Computed values

The Mo_In defect in InP (charge +1, 2 unpaired electrons) was studied in r2SCAN + T-matrix (remark: not checked against measurements; the defect's scattering is probably a little low; a weak resonance can come from the cell's size; leaves out scattering by the defect's spin or reorientation), where its phonon frequency at the scattering resonance equals 2.9 THz.